C8H20NiO4P2S4 [P2_1/c, No. 14] by r²SCAN+rVV10 -> energy above hull (E_hull) 96 meV atom⁻¹, atomisation energy per atom 4.13 eV atom⁻¹, D_calc 1.71 g/cm3
LaCoC2 [Cc, No. 9] by DFT-r2SCAN -> C 2p PDOS per atom integrated over occupied states 3.2, centroid of the occupied C 2p PDOS (E_F = 0) -4.97 eV